{"formula": "HgZnTe2", "sg": "R3m", "case": "(11-20) surface, 8.9 Å film", "xc": "PW91", "ionization potential [eV]": 5.09}